Computed values

Crystal, Symmetry, Case, Functional, Remark, Result
tetragonal rutile tin dioxide, -, "Mo atom occupying a Sn lattice site, in the q = +2 charge state", HSE06, -, minimum principal value of the onsite force-constant tensor Φii of the molybdenum atom 23.6 eV/Å²; on-site force constant of Mo along the intermediate principal axis 27.0 eV/Å²; on-site spring constant k_max of molybdenum in the direction of greatest stiffness 38.7 eV/Å²
cubic boron nitride (BN), F-43m, "Mo atom occupying a B lattice site, q = +1, 2 unpaired spins", PBEsol, "from a small supercell, whose images affect the defect strongly", direction-independent on-site spring constant k of molybdenum 35.3 eV/Å²
diamond cubic silicon, Fd-3m, "Mo on a lattice site, neutral defect with 2 unpaired electrons", PBEsol, "from a small supercell, whose images affect the defect strongly", direction-independent on-site spring constant k of molybdenum 13.5 eV/Å²
wurtzite zinc oxide, P63mc, "Mo atom occupying a Zn lattice site, in the q = +4 charge state", PBEsol, "rough, as a distortion around the defect is nearly unstable", minimum principal value of the onsite force-constant tensor Φii of the molybdenum atom 46.9 eV/Å²; on-site force constant of Mo along the intermediate principal axis 52.2 eV/Å²; on-site spring constant k_max of molybdenum in the direction of greatest stiffness 52.2 eV/Å²